Computed values

With rigid-ion Morse (force field), we obtain for the barium calcium zirconium oxide BaCaZr₂O₆ [Imm2, orthorhombic] a relative energy E_rel (reference: Amm2 structure) of -19.18 meV per atom. Calculations on the tantalum niobium oxide TaNbO₅ [Pmm2, orthorhombic] (uniaxially strained by +1% along [001], zero transverse strain) with DFT (PBE) yield a mean NN distance of 1.940 Å, a shortest bond length from O to its first coordination sphere of 1.906 Å and a maximum distance from O to its first-shell neighbors of 2.230 Å. With GFN1-xTB (tight binding), we obtain for MoSeS [P-3m1] (-0.8% biaxial strain in the (0001) plane) (remark: doubtful: it relaxed to a cell whose proportions differ from the given one's by over 8%) a volume of 18.7 Å³ per atom. Calculations on rock salt TlBr [Fm-3m, cubic] with HSE06@PBE yield a computed direct band gap of 2.947 eV. Measurements on TlBr (CsCl structure, Pm-3m) find a smallest direct gap of 3.02 eV (4.2 K, X6+ to X6-). With r2SCAN meta-GGA, we obtain for a two-dimensional (2D) nanosheet of VOCl (both in-plane lattice constants changed by +1%) a CBM depth below vacuum of 5.58 eV. With DFT (PBEsol), we obtain for Li2TiWO6 [P4/mmm] (remark: doubtful: the gap is so narrow that the bands may be inverted) a me* of 0.26 m_0. With DFT (PBEsol), we obtain for Rb2SiF6 [Fm-3m] (on the lattice of K2SiF6) a static k value of 4.3. With DFT (PBE), we obtain for LuYAl2O6 [Imm2] (remark: doubtful) a lowest optical phonon frequency at Γ (imaginary shown as negative) of 68.97 cm⁻¹.